DFT results

Within r2SCAN+rVV10, CrRh5 (Amm2, orthorhombic) is found to have a density of states within about 0.4 eV of the Fermi level of 1.121 states/eV per atom.

The Sc_Cr defect in AlB2-type chromium diboride (1 in 8) was studied in PBEsol (remark: doubtful), where its density of states within about 0.4 eV of the Fermi level equals 0.606 states/eV per atom, its spin polarisation near the Fermi level equals 32.82 %, its net spin moment of the cell equals 5.418 μB and its largest spin moment on one atom equals 1.046 μB.

Within r2SCAN+SOC, TiRh2Al (I4/mmm, tetragonal) is found to have a density of states within about 0.4 eV of the Fermi level of 0.374 states/eV per atom.

HfTi3Al2 (P-3m1, trigonal) was studied in LDA, where its density of states within about 0.4 eV of the Fermi level equals 1.028 states/eV per atom.

The Bi_Sn defect (site 4 of 4) in Au5Cu3Sn8 (P-3m1, trigonal) (1 in 24) was studied in r2SCAN, where its density of states within about 0.4 eV of the Fermi level equals 0.338 states/eV per atom.

Within r2SCAN, the neutral Zr_Hf defect in Sc4Hf3ZrN8 (R-3m, rhombohedral) (32-atom cell) is found to have a density of states within about 0.4 eV of the Fermi level of 0.224 states/eV per atom.

Within r2SCAN, Ag substituting for In in SrMg2PtIn (I4mm) (1 in 5) is found to have a density of states within about 0.4 eV of the Fermi level of 0.481 states/eV per atom.

Lu substituting for Nb in L12 NbRu3 (Pm-3m) (1 in 8) was studied in PBEsol, where its density of states within about 0.4 eV of the Fermi level equals 1.147 states/eV per atom.